DFT results

* orthorhombic Si2Ti (Fddd, orthorhombic), native silicon interstitial, with a the shortest axis and c the longest: r2SCAN + transition-state theory with r2SCAN vibrations (remark: this method missed its lab check on diffusion in compounds) log₁₀ of the defect's own diffusivity parallel to c (cm²/s, not multiplied by defect concentration) at 300 °C -5.9
* the reaction MoOCl3* → MoOCl2* + Cl* on Mo(321): rev-vdW-DF2 (remark: this method puts whole depositions too far uphill) reaction energy at infinite separation of the adsorbed species -0.79 eV
* amorphous In-Zn oxide (In:Zn = 2:1), O atom (bonded to 4 In; 2.68 Å from the defect) at an O vacancy holding one H (charge +1; as H on metal; the missing O was bonded to 3 In; nearest metals In at 2.0 Å, In at 2.1 Å, In at 2.8 Å, In at 3.3 Å and In at 3.7 Å): r²SCAN (remark: such values missed their lab check; a learned potential made the glass) ¹⁷O C_Q 1.78 MHz, quadrupolar asymmetry parameter η_Q 0.82
* Hf0.5Zr0.5O2:N in the monoclinic P21/c phase, N on 3.12% of the anion sublattice, compensating V_O on 1.56% of sites, stress-free, one quasi-random Hf16Zr16O61N2 cell: GGA-PBEsol (remark: not checked against measurements) smallest of the three pseudocubic lattice parameters 5.122 Å, b_pc (a_pc ≤ b_pc ≤ c_pc) 5.190 Å, longest pseudocubic lattice parameter 5.290 Å
* OH-terminated α-cristobalite SiO2(101) bearing 4.9 single Si–OH groups per square nanometer, O atom (in C6H20HfN3O3Zr; bonded to H and Hf; accepting an H bond from O) of the adsorbed product of the step Hf-O-H* + Zr(NMe2)4 → Hf-O-Zr(NMe2)3* + HNMe2 (earlier: HfCl4 binds at O-H and loses Cl as HCl, then H2O replaces the grafted group's Cl with OH, releasing HCl (three times)), coverage 0.61 per nm²: HSE06 ΔSCF on r2SCAN+rVV10 geometries (remark: not checked against measurements; the product may have lower forms) E_B(O 1s) − E_B(O 1s of O bonded to 2 H in gas-phase H2O) -1.98 eV
* gas-phase ligand exchange between VOCl3 and AlH3 to form VH(O)Cl2 and AlH2Cl: ωB97M-V//ωB97X-D3(BJ) (remark: not checked against measurements; the saddle lies below the separated products) activation enthalpy at 298 K relative to the separated reactants on the singlet surface -53.7 kJ/mol
* amorphous In-Ga-Zn-O (In:Ga:Zn = 5:1:6), O atom (bonded to 3 In and 1 Zn; to 4 In and 1 Zn without the defect; 3.42 Å from the defect) at an O vacancy (charge +2; the missing O was bonded to 4 In; nearest metals In at 1.8 Å, In at 2.2 Å, In at 2.2 Å, In at 2.8 Å and In at 3.6 Å): LAK on r2SCAN geometries (remark: such values missed their lab check; a learned potential made the glass; includes a lasting rearrangement of the glass) ¹⁷O C_Q 1.56 MHz
* bare NiSi(010), in the setting Pnma, whose b is the shortest axis, surface Ni atom (bonded to 4 Si; level with the surface's top heavy atom; one of 4 alike): PBEsol ΔSCF on r2SCAN+rVV10 geometries (remark: its lab check passed, but had no case like this; the thin slab distorts; the surface is metastable, as it has a lower form) Ni 2p3/2 relative binding energy (substrate line set to zero) -0.81 eV